DFT results

GGA-PBEsol run on GaAl2Fe9 in Immm finished: mixing energy relative to Fe3Ga and Fe3Al in the Fm-3m structure = -1.502 meV per atom, Hill-averaged Poisson ratio = 0.313, longitudinal sound velocity vl (polycrystalline) = 6.319 km/s, isotropic aggregate VS = 3.295 km/s, Debye temperature from elastic wave velocities = 488.4 K